| crystal | space group | functional | result |
|---|---|---|---|
| Cu2NaS2 | R-3m | r2SCAN+rVV10 | net spin moment 0.0 μB/atom |
| NO2Re | Cmcm | r²SCAN | electronic part of the relative permittivity (εel) 6.13 |
| CGe3Hf5 | P6_3/mcm | GGA-PBEsol | average linear CTE at room temperature from full quasi-harmonic PBEsol calculations 8.1 10⁻⁶/K; magnitude ratio of negative to positive mode contributions to the CTE at room temperature (PBEsol) 0.0 %; mismatch between the PBEsol mean linear thermal expansion coefficient over 300–1000 K and 8 × 10⁻⁶ K⁻¹ 0.2 10⁻⁶/K |
| Ge3Li6NiZn2 | Imm2 | r²SCAN | smallest principal plasma frequency ħω_p 4.29 eV; solar absorption efficiency of a flat surface 47 %; negative of the ratio of the real to the imaginary part of the permittivity at 555 nm 0.00; reflectivity R(λ = 555 nm) 33 %; visible light transmittance of a film 10 nm thick 46 %; polarization contrast in reflectance at 555 nm 5 points |